amorphous In-Ga oxide (In:Ga = 1:5), O atom (bonded to 3 Ga; 3.75 Å from the defect) at interstitial H (charge -1; as a hydroxyl; nearest metals Ga at 2.3 Å, Ga at 2.4 Å, In at 2.6 Å, Ga at 2.8 Å and Ga at 3.0 Å) / LAK on r2SCAN geometries (remark: such values missed their lab check; a learned potential made the glass; metals trap two of the electrons, and in HSE06 such forms are almost never as stable as charge +1) / ¹⁷O quadrupole coupling C_Q (eQV_zz/h) 5.36 MHz
monoclinic HfO2, K_{i}, each chemical potential set to the energy per atom of the pure element / rev-vdW-DF2 with HSE06 band edges (remark: a lower state may be missing; not checked against measurements) / defect formation energy E^f for a mid-gap Fermi level 4.25 eV / defect charge state q (E_F at midgap) 1 e
the gas-phase reaction TiCp2Me2 + H2 → TiCp2HMe + CH4 / ωB97M(2)//ωB97M-V (remark: not checked against measurements) / one-step activation enthalpy at 298 K relative to the separated reactants 85.8 kJ mol⁻¹
a Ge dangling bond (backed by two Ge and one O) near the interface of GeO2 on Ge(001), 0.9 Å into the Ge from interface 1, total charge 0, reaction: Ge-H + H2O → Ge-OH + H2 / DFT-HSE06 (remark: one path at one site in one model; an end point may not be fully relaxed; more than one step, with one saddle converged; the products have a lower arrangement; not checked against measurements) / activation energy of the reverse reaction 0.58 eV
coherent rutile TiO2/GeO2 multilayer with periodic (001) stacking, 2 cation layers alternating with 1, no applied stress, P21/c space group / HSE06 on r2SCAN+rVV10 geometries (remark: not checked against measurements) / calculated band gap 3.00 eV
AlHCl2(ads) → AlHCl(ads) + Cl(ads) on Al-terminated Al3Ti(110) / r2SCAN+rVV10//rev-vdW-DF2 (remark: this method puts whole depositions too far uphill) / Δ_rE for separately adsorbed species 0.33 eV
gaseous RuCl, name: ruthenium monochloride / PBE0-D3(BJ)//ωB97X-D3(BJ) (remark: not checked against measurements; includes a large, rough spin-orbit shift; not a one-electron transition, so may not be a spectrum's first strong band) / vertical electron affinity 1.27 eV / VDE of the anion 1.41 eV
Al–Cl scission in adsorbed Al(CH3CH(CH2)CH3)3Cl yielding surface-bound Al(CH3CH(CH2)CH3)3 and Cl fragments on Al/Sc-terminated Al3Sc(111) / harmonic transition-state theory on r2SCAN+rVV10//rev-vdW-DF2 (remark: the same calculation in rev-vdW-DF2 missed its lab check on barriers; only an estimate, as no saddle converged) / log10 of the forward rate constant in s⁻¹ at 200 °C 10.7 / log10 of the forward rate constant in s⁻¹ at 300 °C 11.1 / log10 of the forward rate constant in s⁻¹ at 400 °C 11.4 / log10 of the reverse rate constant in s⁻¹ at 300 °C, per site at unit coverages 6.6
the aqueous cleavage of the Si-O bond of Si(OSiH3)F2-OSiH3 (a cluster model of SiO2) by HF with H3O⁺, 3 further explicit waters, etchant at 1 mol/L, its parts already together, associative path / PBE0-D3(BJ)/SMD//B3LYP-D4 (remark: this method missed its lab check) / ΔG of the reactant complex vs. separated reactants (25 °C) 35.4 kJ mol⁻¹ / relative Gibbs energy of TS1 (Si-F bond forming and H transfer, 25 °C, separated reactants taken as zero) 55.6 kJ mol⁻¹ / Gibbs energy change from the separated reactants to the first intermediate (adduct) at 25 °C 48.6 kJ mol⁻¹ / G_rel of the 2nd TS (H transfer, 25 °C, reference: reactants at infinite separation) 48.2 kJ mol⁻¹ / Gibbs energy ΔG of the 2nd intermediate (addition complex) relative to the infinitely separated reactants at 25 °C 48.8 kJ mol⁻¹ / relative Gibbs energy of TS3 (Si-O scission, 25 °C, separated reactants = 0) 54.1 kJ mol⁻¹
Si2CN4 [Aea2, #41], Al_{C} / DFT-HSE06 (remark: the host's gap may be too narrow; not checked against measurements) / E(3+/0) - E_VBM 1.32 eV / E_CBM - E(3+/0) 4.49 eV / E(0/-) - E_VBM 2.17 eV / E_CBM - E(0/-) 3.64 eV
zinc-blende GaAs, Si_{Ga} / HSE06 + a hydrogenic model with r2SCAN's band mass (remark: spin-orbit coupling matters here, and is left out; not converged with the cell's size; this method missed its lab check) / E(+/0) - E_VBM 1.36 eV / E_CBM - E(+/0) 0.00 eV; vs measured: GaAs (F-43m): defect level below the conduction band = 5 meV, or 0.005 eV (for Si, shallow donor, Si on Ga site), defect level below the conduction band = 5.801 meV (for Si, donor, Ga site)
polar orthorhombic (Pca21) HfO2 with V on 3.12% of the cation sites and N on 1.56% of the anion sites, stress-free, one quasi-random Hf31VO63N cell, uniform polarization reversal with oxygen crossing the cation planes, through Pbcm / DFT-r2SCAN (remark: not checked against measurements) / polarization switching barrier 174.5 meV per formula unit / total energy change on polarization reversal with the dopant configuration frozen 0.1 meV per formula unit / P_s along c (ΔP/2) 71.5 μC/cm²
the reaction CH2NH2* → CH2NH* + H* on Mo/Si-terminated tetragonal MoSi2(110) / optB88-vdW//rev-vdW-DF2 (remark: not checked against measurements) / Δ_rE for separately adsorbed species -0.32 eV
the aqueous oxidation of the Ge-H bond of GeH(GeH3)2-H (a cluster model of germanium) by H2O2 with HF, 3 further explicit waters, etchant at 1 mol/L, its parts already together, one-step oxidation / ωB97M-V/SMD//B3LYP-D4 (remark: this method missed its lab check; B3LYP-D4 and ωB97M-V disagree, so the saddle may be misplaced; probably too high, as this functional overestimates saddles with a long O-O bond; ωB97M-V's barriers for Ge and SiGe are far above those from measured etch rates) / gas-phase electronic component of the free-energy barrier at 25 °C 112.8 kJ mol⁻¹ / continuum solvation contribution to ΔG‡ at 25 °C -9.9 kJ mol⁻¹ / vibrational zero-point term in the activation Gibbs energy at T = 25 °C -8.5 kJ mol⁻¹ / thermal enthalpy contribution to ΔG‡ at 25 °C 1.7 kJ mol⁻¹ / entropy term (-TΔS) of the free energy barrier at 25 °C 49.8 kJ mol⁻¹
reaction Ir(Me-amd)(CO)2* + H* → Ir(CO)2* + HMe-amd* on Si-terminated IrSi(011) (axes b < a < c), HMe-amd: N,N'-dimethylacetamidine, Me-amd: N,N'-dimethylacetamidinate / rev-vdW-DF2 (remark: this method puts whole depositions too far uphill) / Δ_rE for separately adsorbed species -0.64 eV
loss of Br⁻ from AlH2Br on gas-phase electron attachment to leave neutral AlH2 / r2SCAN-D4//ωB97X-D3(BJ) (remark: not checked against measurements) / reaction threshold energy from thermochemistry at 0 K 1.05 eV
gas-phase reaction SnCl4(C2H4) → SnCl4 + C2H4 / PBE0-D3(BJ) (remark: a ligand is only loosely held) / shortest Sn-C distance to the leaving ligand in the reactant 3.814 Å / largest Sn-C separation between the centre and the leaving ligand in the reactant 3.819 Å / total WMBO to the leaving ligand 0.00 / q_Bader(LG), reactant (LG = leaving group) 0.01 e / electronic bond dissociation energy without fragment relaxation 17 kJ mol⁻¹
gas-phase dissociative ionization e⁻ + HfCp2Br → HfCpBr⁺ + Cp + 2 e⁻ / PBE0-D3(BJ)//ωB97X-D3(BJ) (remark: not checked against measurements) / reaction threshold energy from thermochemistry at 0 K 10.96 eV
clean silicon (001) surface with a 2×1 reconstruction, reaction PH3(g) → PH2* + H* (dissociative adsorption; PH2 goes to the Si atom and H to the Ga atom) at the two atoms of one dimer (bare Si and bare Ga), A = 2.36 nm² per surface cell / transition-state theory on r2SCAN+rVV10 (remark: this method missed its lab check on barriers; the adsorbed state is at another site) / log10 of the rate coefficient in s⁻¹ for crossing the barrier out of the adsorbed state at 400 °C 4.5 / log10 of the rate coefficient in s⁻¹ for crossing the barrier out of the adsorbed state at 600 °C 6.4 / log10 of the rate coefficient in s⁻¹ for crossing the barrier out of the adsorbed state at 800 °C 7.6 / log10 of the rate coefficient in s⁻¹ for crossing the barrier out of the adsorbed state at 1000 °C 8.4
RhAl [Pm-3m], C trapped at a vacancy of Al / RPBE on rescaled r2SCAN geometries (remark: not checked against measurements) / log10 of the vacancy-to-host-atom ratio at which half of the carbon is trapped at 100 °C -6.2 / log10 of the vacancy-to-host-atom ratio at which half of the carbon is trapped at 400 °C -3.8 / log10 of the vacancy-to-host-atom ratio at which half of the carbon is trapped at 800 °C -2.7
reaction TiBr4* + H* → TiBr3* + HBr* on Si-terminated C54-TiSi2(111) / harmonic transition-state theory on r2SCAN+rVV10//rev-vdW-DF2 (remark: the same calculation in rev-vdW-DF2 missed its lab check on barriers) / lg(k_f/s⁻¹) at 200 °C, site-normalised, unit coverages 0.1 / lg(k_f/s⁻¹) at 300 °C, site-normalised, unit coverages 2.5 / lg(k_f/s⁻¹) at 400 °C, site-normalised, unit coverages 4.1 / log10 of the reverse rate constant in s⁻¹ at 300 °C, per site at unit coverages 10.2
polar Pca2₁ HfO2 with cation-site fractions of 6.25% Al and 6.25% Nb, fully relaxed (zero stress), one Hf28Al2Nb2O64 SQS realization, single ferroelectric domain, Voigt axes 1 ∥ long lattice vector and 3 ∥ P counted from fluorite / DFT-PBEsol (remark: not checked against measurements) / 33 component of the piezoelectric strain tensor d -1.9 pm/V / 31 component of the piezoelectric strain tensor d -5.7 pm/V / 32 component of the piezoelectric strain tensor d -1.7 pm/V / 15 component of the piezoelectric strain tensor d -5.0 pm/V / 24 component of the piezoelectric strain tensor d 8.8 pm/V / d33,f of a substrate-clamped film along the c axis -3.91 pm/V
gas-phase dissociation CuCp(OH2) → Cu(OH2) + Cp / B2GP-PLYP-D3(BJ)//ωB97X-D3(BJ) (remark: not checked against measurements) / bond dissociation energy at 0 K 3.07 eV
pristine Ru(0001), reaction Ru(EtCp)(dmpd) → C14H19Ru* + H* (by C-H scission; Ru(EtCp)(dmpd) = (2,4-dimethylpentadienyl)(ethylcyclopentadienyl)ruthenium) at a full inhibitor layer of aniline (bound by aniline → C6H6N* + ½ H2; 1.9 per nm²), less one molecule per cell,, 1.57 nm² slab cell, gas phase at 10 Pa / transition-state theory on rev-vdW-DF2//r2SCAN+rVV10 (remark: not checked against measurements; with estimated vibrations) / base-10 logarithm of the per-site net rate in s⁻¹ at 150 °C, assuming no competing reactions 4.2 / base-10 logarithm of the per-site net rate in s⁻¹ at 250 °C, assuming no competing reactions 4.1 / base-10 logarithm of the per-site net rate in s⁻¹ at 350 °C, assuming no competing reactions 4.1
Si–Si backbond rupture by HF in an aqueous medium at a Si(100) site modeled as SiH(OH)-Si on an edge of a Si10 cage with H termination, 3 added explicit waters, c(etchant) = 1 mol/L, along the associative path / LC-ωPBE-D3(BJ)/SMD//B3LYP-D4 (remark: this method missed its lab check; the change with temperature is unreliable) / common logarithm of the transition-state theory (TST) rate per bond per second in 1 molar etchant at 80 °C -1.9
amorphous phase of In-Ga-Zn-O with 1:1:2 cation stoichiometry, O atom (neighbours Ga at 1.90 Å (which has 4 O), Ga at 1.90 Å (4 O), Ga at 2.04 Å (4 O); 2.67 Å from the defect) at an O vacancy holding one H (charge -1; as H on metal; the missing O was bonded to 2 Ga and 1 Zn; nearest metals In at 1.8 Å, Zn at 2.1 Å, Ga at 2.7 Å, In at 3.0 Å and Ga at 3.1 Å) / LAK ΔSCF on r2SCAN geometries (remark: not checked against measurements; a learned potential made the glass; it may ionize in a larger cell; metals trap two of the electrons, and in HSE06 such forms are almost never as stable as charge +1; without the cell's charged background, about 0.2 eV higher per unit of positive charge) / O 1s binding energy relative to the average for oxygen in the defect-free film 0.45 eV
8-layer stack of H-MoTe2 in AbA BcB CaC AbA BcB CaC AbA BcB stacking, registry given bottom first, anions in caps / rev-vdW-DF2 (remark: not checked against measurements) / energy of the valence band top measured from the vacuum level above -5.066 eV / conduction band minimum relative to the top vacuum level -4.483 eV
surface formed by adsorbing HBr on bare AlN(10-10) at an areal density of 6.5 nm⁻², reaction HBr(g) → HBr(surface, split or whole), surface area of 0.93 nm² per cell / r2SCAN+rVV10 (remark: not checked against measurements) / mean differential reaction energy over the range from zero to this coverage -3.07 eV / mean energy of reaction for raising the coverage from 4.3 per nm² to this value -2.02 eV
the (0001) twin boundary in WC-type TaN / DFT-PBEsol (remark: not checked against measurements; may not be converged) / separation energy 8.04 J m-2
H interstitial in amorphous In-Ga-Zn-O (In:Ga:Zn = 2:1:1), mean of the values at the individual sites / DFT-HSE06 (remark: a learned potential made the glass; probably too shallow; leaves out levels buried in the valence band, so may be too shallow) / filled H KS level vs. CBM, -1 charge state -1.87 eV
CH3C overlayer on Co(0001), in-plane cell area 0.85 nm² / r2SCAN+rVV10//rev-vdW-DF2 (remark: not checked against measurements; its magnetic state may differ from rev-vdW-DF2's) / integral formation energy per adsorbate at 10.6 nm⁻², CH4(g)/H2(g) references 2.21 eV
the gas-phase dissociative ionization e⁻ + NbOBr3 → NbBr3⁺ + O + 2 e⁻ / ωB97M-V//ωB97X-D3(BJ) (remark: not checked against measurements) / reaction threshold energy from thermochemistry at 0 K 15.18 eV